When recoil-free γ-ray resonance absorption by tin-119 in Rh3 Sc2 Sn1 in No. 164 is calculated with DFT (r2SCAN), the isomer shift at Sn nuclei (CaSnO3 or SnO2 standard) is 1.33 mm/s, the Sn quadrupole splitting is 0.39 mm/s, the electric field gradient Vzz at Sn is -4.75 ×10²¹ V/m² and the Sn quadrupolar asymmetry parameter ηQ is 0.00.